Compound  Symmetry  Case  Functional  Remark  Result
Rb$_{2}$KTlI$_{4}$  P2/m  neutral Tl interstitial, simulation box of 32 atoms  PBEsol  -  total spin magnetic moment of the cell 1 μ_B; maximum local spin moment 0.181 μ_B
KNaMg$_{2}$P$_{2}$  P4mm  neutral Mg interstitial, 24-atom supercell, referenced to the pure elements  LDA  doubtful: it includes the strain energy of another functional's geometry  defect formation enthalpy ΔH$_{f}$ 2.2 eV
Co$_{4}$NiSi$_{10}$  I4/mmm  Mn-on-Co substitution (site 1 of 2), x_Mn = 12.5%  PBEsol  -  electronic density of states near the Fermi level (within about 0.4 eV) 0.390 states/eV per atom; spin polarisation in the vicinity of the Fermi level -6.44 %
TiFe$_{4}$Zn  F$\bar{4}$3m  neutral vacant Fe site, 24-atom supercell, referenced to the pure elements  PET-OMat-S (machine-learned potential)  -  defect formation enthalpy ΔH$_{f}$ 1.8 eV
SnTiNb$_{2}$S$_{8}$  C2  2D form, 1-layer-thick film  rVV10  -  electron work function 5.6 eV
USb  Fm-3m  (001) surface, 9.1 Å film  LDA  -  E$_{surf}$ 1.0 J m-2
Ti$_{2}$Al  -  film with its surfaces parallel to the (010) planes, roughly 9 angstroms thick  HSE06  -  computed band gap 0.0 eV
orthorhombic perovskite potassium niobate  -  Sn-on-Nb substitution, 1 in every 8 substituted  MS0  doubtful: the moment doesn't fit the electron count, so bands are partly filled on this k-mesh  computed width of the largest electronic gap close to E$_{F}$ 2.582 eV; computed E$_{gap}$ (HOMO-LUMO) 0.000 eV